{"formula": "Ti5RuNb18O36", "sg": "P1", "xc": "r²SCAN+U", "remark": "the magnetic order is undecided", "magnetic moment [μB per atom]": 0.0}
{"formula": "Th3P2Te", "sg": "P63/mmc", "xc": "r²SCAN", "magnetic moment [μB per atom]": 0.0}
{"formula": "ordered ZnSe0.8S0.2", "sg": "I-4, no. 82", "xc": "r²SCAN", "magnetic moment [μB per atom]": 0.0}
{"formula": "RbTaB2O6", "sg": "Pmn21, no. 31", "xc": "r²SCAN", "magnetic moment [μB per atom]": 0.0}
{"formula": "antiperovskite Na3OCl", "xc": "r²SCAN+rVV10", "magnetic moment [μB per atom]": 0.0}
{"formula": "Zn3TeS2", "sg": "I-4m2, no. 119", "xc": "r²SCAN+rVV10", "magnetic moment [μB per atom]": 0.0}
{"formula": "YCl (yttrium monochloride)", "sg": "R-3m, no. 166", "xc": "r²SCAN+rVV10", "remark": "the magnetic order is undecided", "magnetic moment [μB per atom]": 0.4}
{"formula": "Pt2Cu7", "sg": "Fmmm, no. 69", "xc": "r²SCAN", "magnetic moment [μB per atom]": 0.0}
{"formula": "wallisite (TlPbCuAs2S5)", "xc": "r²SCAN", "magnetic moment [μB per atom]": 0.0}
{"formula": "Ba24Sr11GaO36", "sg": "Pm, no. 6", "xc": "r²SCAN0", "remark": "the magnetic order is undecided", "magnetic moment [μB per atom]": 0.0}
{"formula": "Ag40SnSi7O32", "sg": "Cm", "xc": "r²SCANh", "magnetic moment [μB per atom]": 0.0}
{"formula": "BiSc31O32(O2)16", "sg": "Cm, no. 8", "xc": "r²SCAN", "magnetic moment [μB per atom]": 0.0}
{"formula": "ZrNi4In", "sg": "F-43m, no. 216", "xc": "r²SCAN", "magnetic moment [μB per atom]": 0.0}
{"formula": "NaCd2In6", "sg": "P42/mnm", "xc": "r²SCAN+rVV10", "magnetic moment [μB per atom]": 0.0}
{"formula": "In2Se3 (indium sesquiselenide)", "sg": "P-3m1, no. 164", "xc": "r²SCAN+rVV10", "magnetic moment [μB per atom]": 0.0}
{"formula": "Ti6CO2", "sg": "P-31m, no. 162", "xc": "GGA-PBEsol", "magnetic moment [μB per atom]": 0.0}
{"formula": "Hg4CdTeSe4", "sg": "I-4m2, no. 119", "xc": "HSE", "magnetic moment [μB per atom]": 0.0}
{"formula": "Ti4VO8", "sg": "P1, no. 1", "xc": "r²SCAN+U+rVV10", "magnetic moment [μB per atom]": 0.0}
{"formula": "PrCuSi", "sg": "P63/mmc, no. 194", "xc": "r²SCAN", "remark": "4f moments left out", "magnetic moment [μB per atom]": 0.0, "expt.": "PrCuSi (AlB2 type, P6/mmm): saturation moment per atom = 0.673 μB"}
{"formula": "Zr3WC4", "sg": "Pm-3m, no. 221", "xc": "r²SCAN", "magnetic moment [μB per atom]": 0.0}
{"formula": "Ag8BiRh7S16", "sg": "Cm", "xc": "r²SCANh", "magnetic moment [μB per atom]": 0.0}
{"formula": "AgCd2InS4", "sg": "Pmn21, no. 31", "xc": "HSE", "magnetic moment [μB per atom]": 0.0}
{"formula": "Ag2AuSbS4", "sg": "I-42m, no. 121", "xc": "HSE", "magnetic moment [μB per atom]": 0.0}
{"formula": "CaLa4Si3O13", "sg": "P63, no. 173", "xc": "r²SCAN", "magnetic moment [μB per atom]": 0.0}